Formula & Symmetry & System & Functional & Remark & Result \\
\hline
m-phase HfO₂(001) contacted on both sides by Ti₃AlC(001) & - & Hf atom (bonded to 1 N at 2.06 Å and 5 O at 2.09 to 2.41 Å; bonded to the added N; 2.9 Å into the monoclinic HfO2(001) from the electrode's outer plane) at N on O's site (1.7 Å into the monoclinic HfO2(001) from the electrode's outer plane) in a stack & LAK ΔSCF on r2SCAN geometries & atoms' shifts narrowly missed their lab check; one small model of the interface; atoms move off their sites; the stack's own moments are left out; without the defect, a final state screened by an electron from the metal, up to 1 eV under the poorly screened one; a final state screened by an electron from the metal, up to 1 eV under the poorly screened one; the frozen core made Hf's shifts 21% too large in test molecules & Hf 4f CLS vs. the same atom with the defect absent -0.60 eV \\
rearranged form of amorphous InGaZnO4 with OH, then modified (OH replaced by Br: 0.9 per nm²) & - & recoil ejection of Br from the surface, kick along the outward normal to the Br atom, which has 1 Br-In bond to the surface and is outermost, 1.16 nm² cell at 0 K & r²SCAN & not checked against measurements; a learned potential made the glass & neutral Br removal energy at frozen geometry 3.87 eV \\
an N dangling bond (backed by three Ga) with added F near the interface of Al2SiO5 on GaN(0001) & - & 1.2 Å into the GaN from interface 2, the N face, (000-1), of GaN against Al2SiO5 & HSE06 & one site in one model; a metastable level; a lower structure may be missing; the carrier is trapped on other atoms nearby; this method missed its lab check & defect transition level (+1/0) above E_V of GaN 0.67 eV \\
alpha-quartz germanium(IV) oxide & - & P on the O site & r²SCAN & - & Q_Bader(P), q = +7 3.89 e; Q_Bader(P), q = +3 2.33 e \\
the reaction Ti(CH3)Cl3* → Ti(CH3)Cl2* + Cl* on Si-terminated C54-TiSi2(111) precovered with 3.7 N(CH3)2 per nm² & - & 1.36 nm² cell & optB88-vdW//rev-vdW-DF2 & the same calculation in rev-vdW-DF2 missed its lab check on clean surfaces' barriers; the barrier may be far too high, as the path may not begin at the reactant's lowest pose; the saddle has no imaginary mode on a rigid slab; the surface itself rearranges; the layer rearranges into a higher form than its reference, and a lower one may exist & barrier height from the adsorbed reactant to the transition state 1.36 eV; apparent activation barrier, referenced to the gas-phase reactant 0.62 eV \\
HfSiO4 & I41/amd & P on Si's site next to P on Si's site, charge +1, spin 1/2, about C1 symmetry, nucleus: Hf with 8 O at 2.10 to 2.37 Å, 3.52 Å from the atom with the most spin & HSE06 & this charge is never the stable one; the isotropic part lacks core polarization & ¹⁷⁷Hf A-tensor eigenvalue of smallest magnitude -5.87 MHz; ¹⁷⁷Hf principal hyperfine coupling constant (middle by magnitude) -7.08 MHz; ¹⁷⁷Hf principal hyperfine coupling constant (largest in magnitude) -7.15 MHz \\
volume diffusion of N in fcc Ir & - & - & RPBE & the same calculation in r2SCAN missed its lab check & activation energy for diffusion (including any defect formation energy) 2.01 eV \\
SiHI₂* → SiHI* + I* on Si/Ti-terminated Ti₅Si₃(0001) & - & - & rev-vdW-DF2 & this method missed its lab check; the program warned about an electronic state; further bonds break past the saddle & barrier height from the adsorbed reactant to the transition state 0.78 eV \\
bare (111) slab of bixbyite-phase Y₂O₃ & - & O atom (in CHO2; bonded to C, and to 2 Y of the surface) of reacted HCOOH (split into CHO2 (on Y) and H (on O)), coverage 0.52 per nm² & r2SCAN+rVV10 & other products may be lower & oxygen–carbon bond length 1.28 angstrom; closest O–Y contact distance to the surface 2.54 angstrom; longest O–Y bond length to the surface 2.56 angstrom; z coordinate relative to the highest non-hydrogen atom of the slab without adsorbate 0.6 angstrom \\
Fe-doped wurtzite GaN with Fe on 16.7% of cation sites & - & stress-free, one quasi-random Ga40Fe8N48 cell & r2SCAN+rVV10 & not checked against measurements; an electronic state is unsure & longitudinal acoustic velocity along c (open circuit) 7.98 km/s \\
amorphous SiO2 with 4.1 OH per nm² & - & band of the C-C stretch of CH3 bonded to C (mixed with the C-C stretch of CH2 bonded to C and Si; one mode per cell) at the reacting site after the step O-H* + O-Si(nPr)Cl2* → (O)2Si(nPr)Cl* + HCl (earlier: Si(nPr)Cl3 binds at O-H and loses Cl as HCl), 1.5 nm² cell & rev-vdW-DF2 & one small patch, and a learned potential made the glass; the product may have lower forms & average bond length for the stretching mode 1.529 angstrom \\
β-ZrF₄(100) with one extra ZrF₄ unit & - & reaction Zr* + 4 F* + 3 Hdmae(g) → ZrF(dmae)3(g) + 3 HF(g) (dmae = 2-dimethylaminoethoxide) at the added Zr atom (originally bonded to 6 F), 1.54 nm² cell & r2SCAN+rVV10 & this method missed its lab check on which materials etch & overall energy of reaction per atom etched 2.08 eV \\